First-principles data

HSE12 run on (10-10)-oriented MnNi3Zn2 surface in P-3m1, 3.5 Å film (remark: doubtful: it includes the strain energy of another functional's geometry) finished: surface energy = 1.81 J/m2
SevenNet-l3i5 (machine-learned potential) run on (1 0 0)-oriented HfGeTe surface in P4/nmm, 3.8 Å film finished: surface energy = 0.62 J/m2
LDA+U run on (0001)-oriented AmCl3 surface in P6_3/m, 8.2 Å film finished: surface energy = 0.34 J/m2
MACE-MPA-0 (machine-learned potential) run on (10-10)-oriented IrPd2Te6 surface in P-31m, 6.2 Å film finished: surface energy = 0.46 J/m2
HSE06 run on (11-20)-oriented Ti4SiC2Sb surface in P-6m2, 6.2 Å film (remark: doubtful: it includes the strain energy of another functional's geometry) finished: surface energy = 1.99 J/m2
PBEsol run on (1 1 0)-oriented Pd5Ag4Zn surface in P4/mmm, 8.0 Å film finished: surface energy = 1.49 J/m2
HSE06 run on (1 1 0)-oriented CaYAgAl surface in F-43m, 5.1 Å film (remark: doubtful: it includes the strain energy of another functional's geometry) finished: surface energy = 0.81 J/m2
PBEsol run on HfCoAl2 in Cmcm, (001) surface, 13.2 Å film finished: surface energy = 2.19 J/m2
r²SCAN+rVV10 run on Co2Fe in I4/mcm, (101) surface, 8.6 Å film (remark: doubtful: it includes the strain energy of another functional's geometry) finished: surface energy = 1.53 J/m2
MACE-MPA-0+D3(BJ) (machine-learned potential) run on (1 0 0)-oriented Al2MoO6 surface in P4_2/mnm, 6.7 Å film finished: surface energy = 1.24 J/m2
HSE12s run on (11-20)-oriented In5AsSb4 surface in R-3m, 4.2 Å film (remark: doubtful: it includes the strain energy of another functional's geometry) finished: surface energy = 0.24 J/m2
PBEsol run on (0 1 0)-oriented SnGeTe2 surface in Cm, 6.4 Å film finished: surface energy = 0.42 J/m2